## WPt2Se4Te2 (C2/m)
GGA-PBEsol results
theoretical band gap: 0.00 eV

## In3GaN2As2 (Cm), -0.5% biaxial strain parallel to (010)
revM11 results
theoretical band gap: 4.31 eV

## MgTeO4 (I-4)
SCAN results
theoretical band gap: 3.77 eV

## TiVSn2O8 (Immm)
HSE03 results
theoretical band gap: 2.69 eV